Simulation summary

With PW91, we obtain for barium strontium hafnium oxide (BaSrHf2O6) (P4/mmm, #123) a volume of 14 Å³ per atom.